Computed values

formula & symmetry & theory & remark & alloy formation enthalpy from the P422 parent compounds HfZrNb$_{2}$O$_{8}$ and HfZrGe$_{2}$O$_{8}$ [meV atom⁻¹] \\
\hline
HfZrNbGeO$_{8}$ & P222 & revTPSS & doubtful: it includes the strain energy of another functional's geometry & -39.11 \\